DFT results

When monoclinic HgMg3Ge2Se8 (space group C2) is calculated with optB88-vdW, the energy of mixing from Hg2GeSe4 and Mg2GeSe4 in the I-4 structure is -0.511 meV/atom.